{"compound": "3C-SiC", "system": "cadmium atom occupying a carbon lattice site (CdC), [defect] = 1×10²⁰ cm⁻³, q = +4, ignoring scattering from mobile carriers", "method": "PBEsol (partly with r²SCAN force constants) + T-matrix and Boltzmann transport", "remark": "the same calculation in r2SCAN missed its lab check on dopants that give free carriers; the defect's scattering is probably a little low; from a small supercell, whose images affect the defect strongly", "mean phonon-defect scattering rate (2 THz) [ns⁻¹]": 12, "mean phonon-defect scattering rate (3 THz) [ns⁻¹]": 6.0, "mean phonon-defect scattering rate (4 THz) [ns⁻¹]": 12, "mean phonon-defect scattering rate (6 THz) [ns⁻¹]": 48, "mean phonon-defect scattering rate (8 THz) [ns⁻¹]": 150, "mean phonon-defect scattering rate (12 THz) [ns⁻¹]": 140}